Crystal  Space group  System  Theory  E_form (mid-gap Fermi level, growth conditions favoring the defect) [eV]
CdZn₄Te₅  P3m1  silver incorporated on the cadmium sublattice  the study of a defect (r2SCAN+rVV10, against HSE06's band edges, with one trapped carrier's self-interaction removed)  -0.22